Computed values

GeRh5 [C2/m] by PBEsol → average Rh-site bond length (first coordination sphere) 2.750 Å